Sn2HgBi2 (space group P-1), (001) surface, 17.2 Å film; GGA-PBEsol; mean distance to the nearest neighbour 2.974 Å; distance between the film's outermost nuclei 16.19 Å; shortest distance between two atoms 2.873 Å
Co5InAl4 (space group P4/mmm), (110) surface, 4.0 Å film; GGA-PBEsol; mean distance to the nearest neighbour 2.433 Å; distance between the film's outermost nuclei 2.690 Å; shortest distance between two atoms 2.340 Å
Cu₃YSr₂O₆, (101)-oriented film, about 11 Å thick (on the ordered crystal's own axes), with Zn for the outermost Cu; GGA-PBEsol; mean distance to the nearest neighbour 2.005 Å; height between the outermost atoms 9.874 Å; distance from a replaced site to the nearest atom of the rest of the film 1.955 Å
hexagonal ZnYMg(101̄0) (space group #189), 12.9 Å film; r²SCAN; mean distance to the nearest neighbour 2.874 Å; distance between the film's outermost nuclei 11.51 Å; shortest distance between two atoms 2.764 Å
CuAl5 (space group P4/mmm), (101) surface, 13.6 Å film; r²SCAN; mean distance to the nearest neighbour 2.649 Å; distance between the film's outermost nuclei 12.65 Å; shortest distance between two atoms 2.488 Å
triclinic La₆CN₂(110) (space group #2), 12.4 Å film; GGA-PBEsol; mean distance to the nearest neighbour 2.442 Å; distance between the film's outermost nuclei 10.45 Å; shortest distance between two atoms 2.325 Å
monoclinic Zr₈N₃O₂(100) (space group #12), 15.6 Å film; r²SCAN; mean distance to the nearest neighbour 2.207 Å; distance between the film's outermost nuclei 15.01 Å; shortest distance between two atoms 2.057 Å
tetragonal MoGaO₄F(100) (space group #129), 13.6 Å film; GGA-PBEsol; mean distance to the nearest neighbour 1.807 Å; distance between the film's outermost nuclei 13.07 Å; shortest distance between two atoms 1.684 Å
hexagonal PdBaO₃(101̄0) (space group #186), 19.6 Å film; HSE; mean distance to the nearest neighbour 2.134 Å; distance between the film's outermost nuclei 17.93 Å; shortest distance between two atoms 1.981 Å
orthorhombic antiperovskite Ba₃SiO(001), 14.8 Å film; HSE; mean distance to the nearest neighbour 2.775 Å; distance between the film's outermost nuclei 14.03 Å; shortest distance between two atoms 2.496 Å
monoclinic SnZrTe₄ (space group #10), isolated sheet, 2 layers; r²SCAN+D3(BJ); mean distance to the nearest neighbour 2.909 Å; height between the outermost atoms 10.35 Å; mean spacing of the layers 6.823 Å
CaLa2Ir (space group R-3m), (11-20) surface, 4.1 Å film; GGA-PBEsol; mean distance to the nearest neighbour 2.982 Å; distance between the film's outermost nuclei 1.959 Å; shortest distance between two atoms 2.669 Å
TaPt2Si3 (space group Pmc21), (010) surface, 9.3 Å film; r²SCAN; mean distance to the nearest neighbour 2.441 Å; distance between the film's outermost nuclei 7.864 Å; shortest distance between two atoms 2.370 Å
tetragonal RhTaZr₂(110) (space group #123), 9.3 Å film; r²SCAN; mean distance to the nearest neighbour 2.780 Å; distance between the film's outermost nuclei 7.120 Å; shortest distance between two atoms 2.703 Å
tetragonal ZnRu₃Si₂(110) (space group #123), 8.2 Å film; r²SCAN; mean distance to the nearest neighbour 2.470 Å; distance between the film's outermost nuclei 6.277 Å; shortest distance between two atoms 2.414 Å
monoclinic TiZrN(010) (space group #12), 4.7 Å film; r²SCAN; mean distance to the nearest neighbour 2.017 Å; distance between the film's outermost nuclei 3.127 Å; shortest distance between two atoms 1.913 Å